the potassium gallium vanadium oxide KGaV₂O₇ (P2₁/c, #14) (temperature: 300) was studied in Boltzmann equation in PBEsol, where its directionally averaged lattice thermal conductivity κ_l at room temperature from the phonon BTE with PBEsol force constants equals 1.11 W m⁻¹ K⁻¹, its lattice thermal conductivity along the least conductive direction at room temperature (BTE, PBEsol) equals 0.90 W m⁻¹ K⁻¹, its lattice thermal conductivity anisotropy κ_max/κ_min at room temperature (PBEsol, BTE) equals 1.59, its mean relative phonon linewidth at room temperature (BTE, PBEsol) equals 7.67 % and its ratio of off-diagonal to total phonon thermal conductivity at room temperature in a PBEsol BTE calculation equals 63.39 %.